Simulation summary

crystal  space group  case  theory  remark  result
NiIn6Bi2  P31m, No. 157  -  HSE06  -  density of states N(E) averaged over approximately E_F ± 0.4 eV 0.390 states/eV per atom
Zr5Pb3O  P63/mcm, No. 193  -  BEEF-vdW  -  density of states N(E) averaged over approximately E_F ± 0.4 eV 0.551 states/eV per atom
HfTiMoNi  P4mm  neutral Ti vacancy, 32-atom cell  r2SCAN  -  density of states N(E) averaged over approximately E_F ± 0.4 eV 0.850 states/eV per atom
Ba2PdAu3Zn4  P-4m2, No. 115  neutral v_Au center (5-fold site), 30-atom cell  HSE06  -  density of states N(E) averaged over approximately E_F ± 0.4 eV 0.372 states/eV per atom
La9In3O2  P-3m1, No. 164  Ge_In center (site 2 of 2), 1 in 6  r2SCAN+SOC  -  density of states N(E) averaged over approximately E_F ± 0.4 eV 0.896 states/eV per atom
V2Te9  C2/c, No. 15  neutral F_i center, 44-atom cell  rVV10  -  density of states N(E) averaged over approximately E_F ± 0.4 eV 0.457 states/eV per atom; spin polarisation of the electronic states near the Fermi level 5.32 %; largest atomic spin magnetic moment 1.163 μ_B
hcp Al  -  -  HSE06  -  density of states N(E) averaged over approximately E_F ± 0.4 eV 0.394 states/eV per atom
BaPtAl6  P4/mmm, No. 123  neutral Pt_i center, 32-atom cell  r2SCAN  -  density of states N(E) averaged over approximately E_F ± 0.4 eV 0.281 states/eV per atom
NbTi3O8  C2/m, No. 12  In_Ti center (site 1 of 2), 1 in 12  r2SCAN  -  density of states N(E) averaged over approximately E_F ± 0.4 eV 0.442 states/eV per atom
MgPd7Te2  Fmmm, No. 69  I_Te center, 1 in 6  r2SCAN  -  density of states N(E) averaged over approximately E_F ± 0.4 eV 0.464 states/eV per atom
PtNiPb2O6  R3, No. 146  -  r2SCAN  not the ground state  density of states N(E) averaged over approximately E_F ± 0.4 eV 0.239 states/eV per atom; spin polarisation of the electronic states near the Fermi level -12.57 %; largest atomic spin magnetic moment 1.633 μ_B
IrRh3Cu3  P63/m, No. 176  -  LDA  -  density of states N(E) averaged over approximately E_F ± 0.4 eV 1.042 states/eV per atom